Computed values

formula	space group	case	functional	remark	result
initially bare Ru(10-10), after adsorbing 1.1 H per nm²	-	reaction 1/2 H2(g) → H(surface), 0.92 nm² cell	RPBE//r2SCAN+rVV10	r2SCAN+rVV10 missed its lab check; r2SCAN+rVV10's magnetism here may be an artefact	mean reaction energy (from zero up to this coverage) -0.42 eV
the reaction HfCpNCl* → HfCpCl* + N* on Hf/N-terminated HfN(100)	-	-	optB88-vdW//rev-vdW-DF2	the same calculation in rev-vdW-DF2 missed its lab check	activation barrier from the adsorbed reactant 2.57 eV
face-centred cubic Cu(111) / O / face-centred cubic Cu(111) stack with O at 15.1 × 10¹⁴ cm⁻²	-	layers listed bottom to top, parallel close-packed rows, the two electrodes aligned	r²SCAN	an idealized interface	net Bader charge per area of the O -16.5 e/nm²
Ga vacancy near the interface between Al₂O₃ and As-terminated In₀.₅Ga₀.₅As(001)	-	5.4 Å into In₀.₅Ga₀.₅As from interface 2, lower As-terminated (001) In₀.₅Ga₀.₅As against Al₂O₃, site bonded to 4 As	TASK	one site in one model; the defect moves or rebonds away from this site; includes a wider rearrangement of the stack; not converged with the cell's size; the same calculation in HSE06 missed its lab check	transition level above valence band of In0.5Ga0.5As (+1/-1) 0.23 eV
monoclinic hafnium(IV) oxide	-	Y-W pair (Y_Hf–W_Hf), in the q = +1 charge state	r²SCAN	-	Bader charge of O (one atom 3.1 Å from the defect's centre, the higher in value of 2 sorts there) -1.28 e; Bader charge of O (one atom 3.3 Å from the defect's centre) -1.26 e; Bader charge of Hf (one atom 3.4 Å from the defect's centre) 2.66 e; Bader charge of O (one atom 3.5 Å from the defect's centre) -1.36 e; Bader charge of O (one atom 3.7 Å from the defect's centre) -1.29 e; Bader charge of O (one atom 3.9 Å from the defect's centre) -1.36 e
GaN (gallium mononitride)	-	F-As pair (F_N–As_N), M_tot = 1 μ_B at q = +1, M_tot = 0 μ_B at q = 0	HSE06 + one-dimensional multiphonon theory	one charge is never the lowest (negative U); near or past the s-wave limit, so it only shows fast capture; such values missed their lab check badly, and real capture can be far faster	direct multiphonon capture cross-section at 300 K (electron capture at charge +1) 9.1e-13 cm²; direct multiphonon capture cross-section at 150 K (electron capture at charge +1) 1.7e-12 cm²; direct multiphonon capture cross-section at 450 K (electron capture at charge +1) 6.1e-13 cm²; direct multiphonon capture coefficient at 300 K (electron capture at charge +1) 2.4e-05 cm³/s; activation energy of the capture cross-section near 300 K (electron capture at charge +1) -0.02 eV
amorphous In-Ga oxide (In:Ga = 1:5)	-	Ga atom (with a share of the trapped electrons; neighbours O at 1.88, 1.91 and 1.93 Å; nearest metal In at 2.66 Å; 1.38 Å from the defect) at an O vacancy (charge 0; the missing O was bonded to 1 In and 2 Ga; nearest metals Ga at 1.4 Å, In at 2.0 Å, Ga at 2.7 Å, Ga at 2.9 Å and Ga at 3.3 Å)	LAK on r2SCAN geometries	such values missed their lab check; a learned potential made the glass	quadrupole coupling C_Q of ⁷¹Ga -18.3 MHz; field-gradient asymmetry η 0.51
alpha-cristobalite SiO₂ (101) surface carrying 4.9 × 10¹⁴ single silanols/cm²	-	band of the symmetric C-H stretch of CH3 bonded to Si (3 modes per cell) at the reacting site before the step O-SiMe3* + MoO2Cl2 → O-MoO2Cl* + SiMe3Cl (earlier: SiMe3(NMe2) binds at O-H and loses NMe2 as HNMe2), lateral cell size 1.6 nm²	r2SCAN+rVV10	-	mean length of the stretching bonds 1.095 Å; Cartesian force constant between the bond's two atoms (along the bond) 30.0 eV/Å²
B at the Ta-terminated Cu(111)/B1-TaN(111) coincidence interface	-	solute on the most compressed Cu site, one per 0.72 nm², 13:9 cell match, 13.9° rotation, TaN strain -2.3% and -2.3%	r²SCAN	not checked against measurements; an idealized interface, with no sites tried inside the TaN; the partner has distorted	segregation energy from an interstitial site in bulk Cu (negative if bound) -1.81 eV
β-gallium sesquioxide	-	Li-Zn pair (Liᵢ–Zn_Ga), global-minimum configuration found for each charge state	DD-r2SCAN	not checked against measurements	relaxation volume (charge 0) 8.6 Å³; slope of the formation energy with tensile biaxial strain in the (001) plane (charge 0) -210 meV/%; slope of the formation energy with tensile strain under uniaxial stress along [100] (charge 0) -120 meV/%
isolated slab with 6 metal-atom layers built from bulk ferroelectric Pca21 Hf₀.₅Zr₀.₅O₂ in the (111) orientation	-	polar axis c, Hf and Zr in alternate planes, with 1 × (OH⁻ added on the positive face and H⁺ added on the negative face), doped with 1 La for Hf and 1 interstitial H per 45 Å² cell, dopants in the outermost cation layer at the polarization's negative face	PBEsol on r2SCAN+rVV10 geometries	not checked against measurements	solution energy (taking up hexagonal La2O3 and H2O and giving off monoclinic HfO2) -1.747 eV per La
W(110) (clean surface)	-	ordered monolayer of the sulfonic acid C18H38O3S (R-SO3H → RSO3* + ½ H2, R = octadecyl), coverage 4.72 molecules nm⁻², 1 per surface cell	optB88-vdW on rev-vdW-DF2 geometries	this kind of calculation missed its lab check; such changes were mostly too negative; noisy by about 0.05 eV; its size may be too small, as electrons may leak into the layer	change in work function on coating -3.42 eV
C	Fd-3m	S on C's site next to S on C's site, charge +1, spin 1/2, about C2h symmetry, nucleus: C with 3 C at 1.51 to 1.55 Å and 1 S at 1.73 Å, 1.73 Å from the atom with the most spin, mean of 4 alike	r2SCAN on HSE06 geometries	in a test radical the isotropic part was over 25% off the all-electron value	isotropic ¹³C hyperfine coupling a 111 MHz; axial ¹³C hyperfine coupling b (A∥ = a + 2b) 9.88 MHz
aqueous [Ce(C3H6NO2)(H2O)6]²⁺	-	distorted dodecahedral, doublet, ligand bound by 2 carboxyl O; ligand, in any protonation state: β-alaninate	ωB97M-V/SMD//B3LYP-D4 with no outer waters	-	HOMO energy -9.082 eV; LUMO energy (may be a diffuse state) 0.254 eV; continuum solvation energy -921.6 kJ/mol; dipole moment (about the center of mass) 16.31 D
NiSi(010) (Pnma, b < a and b < c) with 0.9 S atoms per nm² adsorbed on the clean surface	-	reaction S(g) → S(surface), lateral cell area of 1.13 nm²	r2SCAN+rVV10	not checked against measurements; a rebuilt layer, which a real surface needn't reach; the starting surface has a lower form	mean reaction energy (from zero up to this coverage) -5.23 eV
gaseous LaH(iPr)2	-	name: hydridodiisopropyllanthanum	B2GP-PLYP-D3(BJ)//ωB97X-D3(BJ)	not checked against measurements	vertical ionization energy 7.02 eV; adiabatic ionization energy 6.38 eV; vertical electron affinity 0.12 eV; adiabatic electron affinity (the anion is rearranged) 0.38 eV; anion vertical detachment energy (the anion is rearranged) 0.56 eV